cubic Ir₄Ga₃Si (Im3̄m) by PET-MAD-S 1.6 (machine-learned potential) → volume 13.6 A^3/atom
rhombohedral ordered In₀.₄Ga₀.₂Al₀.₄P (R3m), uniaxial [11̄00] strain of +3.6% by DFT (r2SCAN) → volume 22.9 A^3/atom
cubic Ba₂BiTaO₆ (Fm3̄m), under biaxial strain of +0.5% in the (110) plane by PET-OMat-S (machine-learned potential) → volume 16.5 A^3/atom
monoclinic InGa₂AsSb₂ (Cm), uniaxial [100] strain of +0.8% by DFT (PBEsol) → volume 28.5 A^3/atom
trigonal CuHgO₂ (P3m1) by RPBE → volume 15.3 A^3/atom
rhombohedral ordered Hf₀.₄Zr₀.₆C (R3̄m), uniaxial [11̄00] strain of -0.5% by PET-OMAD-S (machine-learned potential) → volume 12.5 A^3/atom
rhombohedral ordered InP₀.₂As₀.₈ (R3m) by GFN1-xTB (tight binding) → volume 27.8 A^3/atom
BiInS2Te (Imm2), at 2 GPa by DFT (PBE) → volume 30.6 A^3/atom